First-principles data

[DFT-r2SCAN] TmCu4Ag (F-43m), neutral Cu vacancy, Cu-rich: energy of formation = 1.14 eV
[DFT-r2SCAN] cubic PTO, neutral missing Pb atom (v_Pb), Pb-rich conditions: energy of formation = 4.10 eV